Computed values

interstitial C near the interface of nitrided SiO2 on 4H-SiC(11-20) (0.9 Å into the 4H-SiC from interface 2, bonded to 1 O at charge +2, bonded to 1 N + 3 Si at charge -2) was studied in TASK (remark: one site in one model; includes a wider rearrangement of the stack; the same calculation in HSE06 missed its lab check), where its transition level above valence band of 4H-SiC (-1/-2) equals 2.55 eV.